Calculated properties

| Compound | Space group | System | Method | Remark | Highest optical phonon frequency at Γ [cm^-1] |
|---|---|---|---|---|---|
| RbRhTe2 | No. 160 | - | PET-MAD-S 1.6+D3(BJ) (machine-learned potential) | without LO-TO splitting | 200 |
| Zn2Si | No. 225 | - | LDA | without LO-TO splitting | 257 |
| Ta3TiMo2 | P4/mmm | - | MACE-MPA-0 (machine-learned potential) | without LO-TO splitting | 222 |
| Co2Zn2Ge | P-3m1 | - | r²SCAN | without LO-TO splitting | 292 |
| TiMo2Sb | No. 131 | - | PBEsol | without LO-TO splitting | 339 |
| AlIn3P2AsSb | No. 1 | under uniaxial strain of +2% in the [010] direction, other dimensions fixed | HSE06 | without LO-TO splitting | 395 |
| In3Al4P7 | No. 160 | cell parameters taken from In3Al4As7 | r²SCAN | without LO-TO splitting | 423 |
| CH3Cl | Cmc21 | at 6 GPa | PBEsol+D3(BJ) | without LO-TO splitting | 3114 |
| TlVF6 | No. 166 | cell parameters taken from TlTaF6 | r²SCAN | without LO-TO splitting | 657 |
| ZrAuCl6 | No. 2 | (010)-plane biaxial strain: -3% | rVV10 | without LO-TO splitting | 334 |
| Hf2Si | No. 140 | - | HSE06 | without LO-TO splitting | 348 |
| La2PtGe3 | No. 44 | cell parameters taken from La2PtSi3 | PET-OMAD-S (machine-learned potential) | without LO-TO splitting | 291 |
| MgHg6Se5Te2 | No. 160 | - | PBEsol | without LO-TO splitting | 299 |
| Zn5In2S8 | No. 119 | - | PET-OMat-S (machine-learned potential) | without LO-TO splitting | 325 |
| Ag2Al | I4/mmm | - | SevenNet-0 (machine-learned potential) | without LO-TO splitting | 190 |
| CsBi2F7 | Cmmm | +1.5% uniaxial strain along [001], other dimensions held | HSE06 | without LO-TO splitting | 446 |